{"compound": "OH- and NH-terminated β-Si3N4(0001) (6.0 OH/nm², 6.0 NH/nm²)", "system": "reaction O-H* + MoO2Cl2 → O-MoO2Cl* + HCl at a full inhibitor layer of (dimethylamino)trimethylsilane (bound by SiMe3(NMe2) + H* → SiC3H9* + C2H7N; 2.0 per nm²), 1.50 nm² cell", "method": "optB88-vdW//r²SCAN+rVV10", "remark": "not checked against measurements; from a constrained structure, not a true saddle; the slab has a lower form", "transition-state energy (relative to the separated reactants) [eV]": 0.68, "activation barrier (from the adsorbed state) [eV]": 1.14}
{"compound": "W (110), bare", "system": "reaction [S]* + Zr(NMe2)4 → NMe2* + [S]Zr(NMe2)3* (Zr(NMe2)4 = tetrakis(dimethylamido)zirconium) at a full inhibitor layer of butanethiol (bound by BuSH → C4H9* + S* + ½ H2; 2.7 per nm²), 1.48 nm² cell", "method": "r²SCAN+rVV10", "remark": "not checked against measurements; from a constrained structure, not a true saddle", "transition-state energy (relative to the separated reactants) [eV]": 0.28, "activation barrier (from the adsorbed state) [eV]": 0.84}